Simulation summary

formula & space group & system & method & remark & E$_{vac}$ − E$_{VBM}$ [eV] \\
\hline
AcFBrI & R3m & sheet, 3 layers & rVV10 & doubtful & 6.5 \\
CdAt$_2$ & P-3m1 & free-standing 2D crystal, 2 layers & DFT-LDA & - & 6.1 \\